DFT results

We ran DFT (r2SCAN) on CdZn<sub>4</sub>S<sub>5</sub> (I-4) and found that its heat of formation is -0.9 eV per atom.

We ran G0W0 with the Bethe-Salpeter equation (from r2SCAN) on PbMgF<sub>6</sub> (R-3) and found that its theoretical optical energy gap from BSE on top of G0W0 is 5.30 eV, its lowest zero-momentum exciton energy E<sub>X</sub> (G0W0/BSE) is 5.36 eV and its theoretical exciton binding energy included in the optical gap is 2.18 eV.

We ran the study of a defect in HSE06 (with r2SCAN+rVV10's lattice and size correction) on Sb<sub>S</sub> in alacranite (As<sub>8</sub>S<sub>9</sub>) and found that its donor level below the CBM (HSE06) is 1.41 eV, its defect acceptor ionization energy E<sub>A</sub> − E<sub>V</sub> calculated with HSE06 is 1.82 eV and its HSE06 depth of the defect's deepest level from the nearer band edge is 1.05 eV.

We ran HSE06, as a correction to r2SCAN+U+rVV10 on a (121)-oriented perovskite GdCrO<sub>3</sub> surface and found that its E<sub>vac</sub> − E<sub>VBM</sub> (HSE06) is 6.59 eV and its depth of the HSE06 conduction band minimum below the vacuum level is 2.18 eV.

We ran DFT (r2SCAN) on NiFeS4 (P21/c) and found that its maximum on-site magnetic moment is 1.23 μ_B, its volume magnetization μ<sub>0M</sub> is 0.00 T and its FM stabilisation energy against the most favourable competing order is -60 meV per magnetic atom.

We ran DFT (r2SCAN) on a (210)-oriented MgPtSi surface (Pnma) and found that its E<sub>surf</sub> is 1.2 J/m2.

When CuHg2AlTe4 (Pmn21) is calculated with HSE06+D3, the heat of formation is -0.3 eV per atom.

We ran r2SCAN+rVV10 on Ag<sub>3</sub>Au<sub>4</sub> (Immm) and found that its crystal elongation from the Wulff construction is 1, its equilibrium crystal shape (ECS) flatness is 1.01, its weighted surface energy γ̄ (Wulff shape) is 1.282 J/m2, its E<sub>form</sub> (5 nm NP) is 0.104 eV per atom and its sphericity Ψ of the equilibrium particle shape is 0.94.